{"compound": "tetragonal AlTiN2", "space_group": "No. 141", "system": "V_Al–P complex", "method": "RPBE on rescaled r²SCAN geometries", "remark": "not checked against measurements; the small cell strains the interstitial, raising its energy; the lone vacancy reconstructs, with one Ti atom moved from its own site to a site of Al", "log10 of the vacancy concentration per host atom required to trap 50% of the P at 100 °C": -47.2, "log10 of the vacancy concentration per host atom required to trap 50% of the P at 400 °C": -26.4, "log10 of the vacancy concentration per host atom required to trap 50% of the P at 800 °C": -16.7}
{"compound": "cubic TiC", "space_group": "No. 225", "system": "V_C–P complex", "method": "RPBE on rescaled r²SCAN geometries", "remark": "not checked against measurements; the lowest interstitial has a host atom off its site, which may take a high barrier to reach; in the undisturbed crystal it would dissolve less, bind to vacancies more strongly and perhaps move faster", "log10 of the vacancy concentration per host atom required to trap 50% of the P at 100 °C": -44.5, "log10 of the vacancy concentration per host atom required to trap 50% of the P at 400 °C": -24.2, "log10 of the vacancy concentration per host atom required to trap 50% of the P at 800 °C": -14.7}